Calculations on fluorite-type Al2Cu in Fm-3m with GGA-PBEsol yield a lowest Γ-point phonon frequency excluding acoustic modes (imaginary reported as negative) of 264.2 cm⁻¹.
Calculations on β-PbO2 in P42/mnm with GGA-PBEsol yield a lowest Γ-point phonon frequency excluding acoustic modes (imaginary reported as negative) of 12.69 cm⁻¹.
With MACE-MPA-0 (machine-learned potential), we obtain for PbAl2ZrO6 in Imm2 a lowest Γ-point phonon frequency excluding acoustic modes (imaginary reported as negative) of -198.9 cm⁻¹.
With r²SCAN, we obtain for half-Heusler MgPtSb in F-43m a lowest Γ-point phonon frequency excluding acoustic modes (imaginary reported as negative) of 135.0 cm⁻¹.
With rVV10, we obtain for WMo3S8 in P-6m2 a lowest Γ-point phonon frequency excluding acoustic modes (imaginary reported as negative) of 18.48 cm⁻¹.
With SevenNet-l3i5 (machine-learned potential), we obtain for Co2Ni3Si10 in Immm a lowest Γ-point phonon frequency excluding acoustic modes (imaginary reported as negative) of 71.63 cm⁻¹.
With SevenNet-0+D3(BJ) (machine-learned potential), we obtain for Cd2Zr2P3Cl3 in C2/m a lowest Γ-point phonon frequency excluding acoustic modes (imaginary reported as negative) of 31.11 cm⁻¹.
Calculations on C15 ScAl2 in Fd-3m with WC yield a lowest Γ-point phonon frequency excluding acoustic modes (imaginary reported as negative) of 155.8 cm⁻¹.
Calculations on BaAlSi in P-6m2 (biaxially strained by -1% in the (0001) plane) with PET-OMAD-S (machine-learned potential) yield a lowest Γ-point phonon frequency excluding acoustic modes (imaginary reported as negative) of 96.12 cm⁻¹.
With SevenNet-l3i5 (machine-learned potential), we obtain for AlYO3 in P3m1 a lowest Γ-point phonon frequency excluding acoustic modes (imaginary reported as negative) of 130.6 cm⁻¹.
With r²SCAN, we obtain for zinc-blende AlAs in F-43m ((001) in-plane biaxial strain of -3%, no out-of-plane cell relaxation) a lowest Γ-point phonon frequency excluding acoustic modes (imaginary reported as negative) of 382.3 cm⁻¹.
Calculations on GaAlAsSb in R3m with PET-MAD-S 1.6 (machine-learned potential) yield a lowest Γ-point phonon frequency excluding acoustic modes (imaginary reported as negative) of 59.81 cm⁻¹.
With GGA-PBE, we obtain for AgBiO2 in R-3m a lowest Γ-point phonon frequency excluding acoustic modes (imaginary reported as negative) of 36.11 cm⁻¹, a ⟨ε∞⟩ of 6.446, a static refractive index n(0) averaged over directions of 2.539 and a refractive index difference ne − no of -0.291.
Calculations on FeTeSe in Pmn21 with PET-OMat-S (machine-learned potential) yield a lowest Γ-point phonon frequency excluding acoustic modes (imaginary reported as negative) of 113.1 cm⁻¹.
With AM05, we obtain for L12 Ni3Ge in Pm-3m a lowest Γ-point phonon frequency excluding acoustic modes (imaginary reported as negative) of 175.5 cm⁻¹.
Calculations on AuCuCl2 in P4/mmm with GGA-PBE yield a lowest Γ-point phonon frequency excluding acoustic modes (imaginary reported as negative) of -135.2 cm⁻¹.